First-principles data

| Compound | Symmetry | System | Method | S (ne = 10¹⁹ cm⁻³, T = 900 K, τ⁻¹ ∝ DOS) [μV K⁻¹] | Thermopower at 900 K for 10¹⁹ cm⁻³ hole doping with a scattering rate proportional to the density of states [μV K⁻¹] |
|---|---|---|---|---|---|
| BaPbHf2O6 | R3 | temperature: 900, bands: hse06, doping: 19 | Boltzmann transport with scattering in proportion to the density of states (r2SCAN's bands fitted to HSE06's, with spin-orbit coupling) | -472 | 573 |
| Mg5SeS4 | R-3m | temperature: 900, bands: hse06, doping: 19 | Boltzmann transport with scattering in proportion to the density of states (r2SCAN's bands fitted to HSE06's, with spin-orbit coupling) | -344 | 331 |